* rhombohedral CoTiNbO6 [R3], no spin: r2SCAN+U E_form -2.45 eV atom⁻¹